DFT results

Formula & System & Theory & Remark & Result \\
\hline
one H substituting for O in amorphous In-Ga-Zn oxide (In:Ga:Zn = 2:1:2) & mean over sites, Fermi level at the conduction band minimum, against ½O2 and ½H2 & DFT-HSE06 & a learned potential made the glass; not checked against measurements; some of its traps are shallow in r2SCAN, and may ionise in a larger cell & formation energy in charge state -1 4.59 eV \\
nitrogen substituting for oxygen in amorphous InGaZnO4 generated with a cooling rate of 3 K/ps & at an O site originally bonded to Ga at 1.85 Å, Zn at 1.96 Å, In at 2.16 Å, In at 2.38 Å, Fermi level at the conduction band minimum, against ½N2 and ½O2 & DFT-HSE06 & a learned potential made the glass; not checked against measurements, and a related check on crystals missed; one site in one model & formation energy in charge state +1 5.87 eV; formation energy in charge state -1 3.30 eV \\
next CH adsorbed on the (111) face of iridium with an existing adlayer of 5.8 CH/nm² & 1.03 nm² cell & optB88-vdW//rev-vdW-DF2 & the same calculation in rev-vdW-DF2 missed its lab check on clean surfaces & ΔE_f [CH4(g)/H2(g) reference] 0.88 eV; weakening of adsorption relative to the clean surface (positive if weaker) 0.39 eV \\
O adatom on the Ru(10-15) surface with an initial C2H5 areal density of 5.9 nm⁻² & 1.35 nm² cell & r²SCAN+rVV10//rev-vdW-DF2 & the same calculation in rev-vdW-DF2 missed its lab check on clean surfaces; the layer rearranges into a lower form than its reference; the search may have missed a lower arrangement of the layer & ΔE_f [H2O(g)/H2(g) reference] -0.38 eV; weakening of adsorption relative to the clean surface (positive if weaker) 0.44 eV \\
C2 on Si-terminated tetragonal WSi2(112) & - & optB88-vdW//rev-vdW-DF2 & the same calculation in rev-vdW-DF2 missed its lab check & ΔE_f [CH4(g)/H2(g) reference] 4.01 eV \\
an O vacancy near the interface of monoclinic HfO2(001) on amorphous SiO2 & 0.2 Å into the monoclinic HfO2 from interface 1, at a site bonded to 2 Hf + 1 Si, Fermi level at the VBM of monoclinic HfO2, against O2 molecules & HISS & one site in one model; not checked against measurements & defect formation energy in charge state +1 2.64 eV; defect formation energy in charge state 0 5.94 eV; defect formation energy in charge state -1 11.96 eV; defect formation energy in charge state -2 18.25 eV \\
CHCHCCHCH adsorbed on Si-terminated HfSi(210) (axes b < c < a) & - & RPBE//rev-vdW-DF2 & the same calculation in rev-vdW-DF2 missed its lab check & ΔE_f [CH4(g)/H2(g) reference] 6.96 eV \\
adsorbed SiCl2OCH(CH3)2 on the Si termination of C49-TiSi2(021) (indexed with a < c < b) & - & r²SCAN+rVV10//rev-vdW-DF2 & the same calculation in rev-vdW-DF2 missed its lab check & formation energy relative to CH4(g), H2O(g), SiH4(g), HCl(g) and H2(g) -1.44 eV \\
CH3C adsorbed on Al/Rh-terminated RhAl(110) & - & r²SCAN+rVV10//rev-vdW-DF2 & the same calculation in rev-vdW-DF2 missed its lab check & ΔE_f [CH4(g)/H2(g) reference] 2.37 eV \\
CH3C(CH3)OH adsorbate on Cu(111) & - & rev-vdW-DF2 & this method missed its lab check & formation energy w.r.t. CH4(g) + H2O(g) + H2(g) 2.76 eV \\
W(110) slab carrying adsorbed W(cyclo[CCHCHCHCH]) & - & RPBE//rev-vdW-DF2 & the same calculation in rev-vdW-DF2 missed its lab check & formation energy relative to W(s), CH4(g) and H2(g) 6.90 eV \\
Hf(cyclo[CCHCHCHCH]) adsorbed on Hf/N-terminated HfN(100) & - & optB88-vdW//rev-vdW-DF2 & the same calculation in rev-vdW-DF2 missed its lab check; the program warned about an electronic state & formation energy relative to Hf(s), CH4(g) and H2(g) 5.34 eV \\
O interstitial in 4:1:1 (In:Ga:Zn) amorphous In-Ga-Zn oxide & at a site where it rests at charge 0 as a peroxide ion, with O bonded to In at 2.22 Å, In at 2.30 Å, In at 2.30 Å, and O bonded to In at 2.16 Å, In at 2.17 Å, Fermi level at the conduction band minimum, against ½O2 & HSE06 (relaxed in HSE06) & a learned potential made the glass; not checked against measurements, and a related check on crystals missed; one site in one model; includes a lasting rearrangement of the glass & formation energy in charge state 0 0.59 eV; formation energy in charge state -1 0.49 eV; formation energy in charge state -2 -0.60 eV \\
surface-bound Ni(CH3CH(CH3)NC(CH3)NC(CH3)CH3) on the aluminum/nickel-terminated (110) facet of NiAl & - & r²SCAN+rVV10//rev-vdW-DF2 & the same calculation in rev-vdW-DF2 missed its lab check & formation energy ΔE_f with respect to solid nickel and gaseous CH4, NH3 and H2 7.83 eV \\
Nb(CH3)Cl2 adsorbed on the Si-terminated NbSi2(10-12) surface & - & RPBE//rev-vdW-DF2 & the same calculation in rev-vdW-DF2 missed its lab check; the surface itself rearranges & formation energy ΔE_f with respect to solid niobium and gaseous CH4, HCl and H2 -1.81 eV \\
B2 on Co/Si-terminated CoSi(100) & - & optB88-vdW//rev-vdW-DF2 & the same calculation in rev-vdW-DF2 missed its lab check; the surface itself rearranges & ΔE_f [BH3(g)/H2(g) reference] -1.43 eV \\
MoBr2 adsorbate on Mo(111) & - & r²SCAN+rVV10//rev-vdW-DF2 & the same calculation in rev-vdW-DF2 missed its lab check & formation energy relative to Mo(s), HBr(g) and H2(g) -4.83 eV \\
O interstitial in amorphous Ga-Zn-O (Ga:Zn = 5:1) & at a site where it rests at charge 0 as a peroxide ion, with O bonded to Ga at 2.00 Å, Zn at 2.32 Å, and O bonded to Ga at 1.89 Å, Ga at 1.93 Å, Fermi level at the conduction band minimum, against ½O2 & HISS & a learned potential made the glass; not checked against measurements, and a related check on crystals missed; one site in one model & formation energy in charge state 0 1.10 eV; formation energy in charge state -2 -3.29 eV \\
MoHCp adsorbed on Si-terminated Mo3Si(110) & - & r²SCAN+rVV10//rev-vdW-DF2 & the same calculation in rev-vdW-DF2 missed its lab check & formation energy relative to Mo(s), CH4(g) and H2(g) 4.60 eV \\
N on O's site in amorphous In-Zn oxide (In:Zn = 1:2) & at an O site originally bonded to In at 2.11 Å, In at 2.13 Å, In at 2.26 Å, In at 2.32 Å, Fermi level at the conduction band minimum, against ½N2 and ½O2 & DFT-r2SCAN & a learned potential made the glass; not checked against measurements, and a related check on crystals missed; one site in one model; includes a lasting rearrangement of the glass & formation energy in charge state +1 4.95 eV \\
oxygen vacancy near the interface between Al2O3 and As-terminated In0.5Ga0.5As(001) & 5.2 Å into the amorphous Al2O3 from interface 1, the upper As-terminated (001) face of In0.5Ga0.5As against Al2O3, at a site bonded to 3 Al, Fermi level at the VBM of In0.5Ga0.5As, against O2 molecules & HISS & one site in one model; not checked against measurements & defect formation energy in charge state +1 6.28 eV; defect formation energy in charge state 0 6.91 eV \\
oxygen vacancy near the Al2O3/Al0.25Ga0.75N(0001) interface & 2.7 Å into the amorphous Al2O3 from interface 1, the Ga face, (0001), of Al0.25Ga0.75N against Al2O3, at a site bonded to 4 Al, Fermi level at the VBM of Al0.25Ga0.75N, against O2 molecules & DFT-r2SCAN & one site in one model; includes a wider rearrangement of the stack; not checked against measurements & defect formation energy in charge state 0 5.96 eV \\
near-interfacial H_i defect in the Al2O3-on-4H-SiC(0001) structure & 4.8 Å into the 4H-SiC from interface 2, the C face, (000-1), of 4H-SiC against Al2O3, bonded to 1 C + 1 Si at charge +1, bonded to 3 Si at charge -1, Fermi level at the VBM of 4H-SiC, against H2 molecules & HISS & one site in one model; not checked against measurements & defect formation energy in charge state +1 0.34 eV; defect formation energy in charge state 0 3.11 eV; defect formation energy in charge state -1 4.59 eV \\
BF2 adsorbed on Rh(111) & - & rev-vdW-DF2 & this method missed its lab check & formation energy w.r.t. HF(g) + BH3(g) + H2(g) -3.54 eV \\